Within r2SCAN+rVV10, francium silver hafnium telluride (FrAgHfTe3) (P21/m) is found to have a band center ε_5p − E_VBM of occupied Te states of -2.66 eV. Within HSE06, Sr2PbS3 (Immm) is found to have a calculated minimum direct band gap of 2.94 eV, a calculated SOC-corrected band gap of 2.33 eV and a calculated direct band gap with SOC of 2.33 eV. Within GW (G₀W₀@r2SCAN), copper(I) orthovanadate (Cu3VO4) (I-42m) is found to have a Z factor at the valence band edge of 0.60 and a QP weight at the CBM of 0.76. Within r²SCAN, Sr6Zn2Bi intermetallic (Immm) is found to have a zinc 3d occupation number per atom of 10, a normalized first moment of the occupied Zn 3d projected density of states about E_F of -7.24 eV, a bismuth 6s occupation number per atom of 1.9, a normalized first moment of the occupied Bi 6s projected density of states about E_F of -10.79 eV, a bismuth 6p occupation number per atom of 4.9 and a normalized first moment of the occupied Bi 6p projected density of states about E_F of -2.26 eV. beta-Bi2Rh was studied in r2SCAN+rVV10, where its mean imaginary part of the interband dielectric function from 800 to 2500 nm equals 37. ordered Sr0.75Ca0.25O (Cmmm) was studied in HSE06, where its calculated minimum direct band gap equals 4.84 eV and its calculated SOC-corrected band gap equals 4.79 eV. Within r2SCAN with spin–orbit coupling, Cs2Zn5(HPO4)6·4H2O (P-1) is found to have a spin-splitting energy ΔE (VB) of 0.00 meV, a linear-in-k valence-band spin-splitting parameter of 0.00 eV Å, a conduction-electron spin splitting of 0.00 meV and a coefficient α of the linear-in-k spin splitting in the conduction band of 0.00 eV Å. Within r2SCAN+rVV10, NiSb2Se4 (C2/m) is found to have a b-axis hole effective mass of 0.58 m₀, an effective mass of holes in a direction inclined at 11° to [101] of 1.8 m₀ and an effective mass of holes in a direction inclined at 2° to [10−1] of 9.4 m₀.